First-principles data

Formula; Symmetry; System; Theory; Migration energy for three-dimensional diffusion [eV]
α-rhombohedral elemental boron; -; V_B migration, path: the easiest that leads in all three directions; r2SCAN on a learned potential's paths; 2.76
anticotunnite dimagnesium silicide; -; magnesium interstitial migration, path: the easiest that leads in all three directions; r2SCAN on a learned potential's paths; 0.78
orthorhombic ZnGeN2; Pna21; Zn migration by the interstitial mechanism, charge: 2, path: the easiest that leads in all three directions; r2SCAN on a learned potential's paths; 0.28
2H-BaNiO3; P63/mmc; Ba migration by the interstitial mechanism, charge: 2, path: the easiest that leads in all three directions; r2SCAN+U on a learned potential's paths; 1.31
NdCo2B2; I4/mmm; B migration by the vacancy mechanism, path: the easiest that leads in all three directions; r2SCAN on a learned potential's paths; 4.53
corundum-type Ta2Mg4O9; -; V_Mg migration, ion charge: 2, path: the easiest that leads in all three directions; r2SCAN on a learned potential's paths; 1.40
Ag2CdGeS4; Pmn21; Ag migration by the interstitial mechanism, charge: 1, path: the easiest that leads in all three directions; r2SCAN on a learned potential's paths; 0.34
hexagonal La10Si8O3; P6/mmm; V_O migration, path: the easiest that leads in all three directions; r2SCAN on a learned potential's paths; 2.61
tetragonal MgAg2SiTe4; I-42m; V_Ag migration, ion charge: 1, path: the easiest that leads in all three directions; r2SCAN+rVV10 on a learned potential's paths; 0.70
hexagonal tantalum disilicide; -; V_Si migration, path: the easiest that leads in all three directions; r2SCAN on a learned potential's paths; 0.95
orthorhombic Cu3Sr2O5; Cmmm; V_Sr migration, ion charge: 2, path: the easiest that leads in all three directions; r2SCAN on a learned potential's paths; 4.01
tetragonal BeZnSe2; I-42d; selenium interstitial migration, path: the easiest that leads in all three directions; r2SCAN on a learned potential's paths; 0.26
orthorhombic Bi2Sr2O5; Pnma; V_Sr migration, ion charge: 2, path: the easiest that leads in all three directions; r2SCAN on a learned potential's paths; 5.40
CaMgAu; Pnma; Au migration by the interstitial mechanism, path: the easiest that leads in all three directions; r2SCAN on a learned potential's paths; 0.60
trigonal barium tetragermanate; P321; V_Ba migration, ion charge: 2, path: the easiest that leads in all three directions; r2SCAN on a learned potential's paths; 4.61
tetragonal Sc5GeS4; I4/m; sulfur interstitial migration, path: the easiest that leads in all three directions; r2SCAN on a learned potential's paths; 0.50
chalcopyrite copper indium disulfide; I-42d; copper interstitial migration, ion charge: 1, path: the easiest that leads in all three directions; r2SCAN on a learned potential's paths; 0.17
monoclinic Ga7BN8; Cm; V_Ga migration, ion charge: 3, path: the easiest that leads in all three directions; r2SCAN on a learned potential's paths; 2.34
Cs2Ru(NO)Cl5·2H2O; P21/c; Cl migration by the vacancy mechanism, charge: -1, path: the easiest that leads in all three directions; r2SCAN on a learned potential's paths; 2.39
D022 titanium trialuminide; -; aluminum interstitial migration, path: the easiest that leads in all three directions; r2SCAN on a learned potential's paths; 1.66
Ba2ZnO3; C2/c; Zn migration by the vacancy mechanism, charge: 2, path: the easiest that leads in all three directions; r2SCAN on a learned potential's paths; 4.12
monoclinic RuLaSi2; P2_1/m; silicon interstitial migration, path: the easiest that leads in all three directions; r2SCAN on a learned potential's paths; 1.61
CdCl2-type nickel dichloride; R-3m; V_Cl migration, ion charge: -1, path: the easiest that leads in all three directions; r2SCAN+U+rVV10 on a learned potential's paths; 1.72
post-perovskite calcium iridate; -; V_O migration, path: the easiest that leads in all three directions; r2SCAN on a learned potential's paths; 2.61
orthorhombic iron monoboride; Cmcm; boron interstitial migration, path: the easiest that leads in all three directions; r2SCAN on a learned potential's paths; 1.95
α-lead monoxide; P4/nmm; V_O migration, ion charge: -2, path: the easiest that leads in all three directions; r2SCAN+rVV10 on a learned potential's paths; 1.72
orthorhombic TiZn2ON2; Cmc2_1; zinc interstitial migration, ion charge: 2, path: the easiest that leads in all three directions; r2SCAN on a learned potential's paths; 0.21
rhombohedral SnCu4P10; R3m; copper interstitial migration, ion charge: 1, path: the easiest that leads in all three directions; r2SCAN on a learned potential's paths; 1.39
hexagonal Ta3SnS6; P6_3/mcm; V_S migration, path: the easiest that leads in all three directions; r2SCAN on a learned potential's paths; 4.03
CaHgSn; P63mc; Ca migration by the vacancy mechanism, path: the easiest that leads in all three directions; r2SCAN on a learned potential's paths; 1.80
inverse spinel dizinc stannate; Imma; V_Zn migration, ion charge: 2, path: the easiest that leads in all three directions; r2SCAN on a learned potential's paths; 1.59
tetragonal AlMg2AgSe4; I-42m; silver interstitial migration, ion charge: 1, path: the easiest that leads in all three directions; r2SCAN+rVV10 on a learned potential's paths; 0.62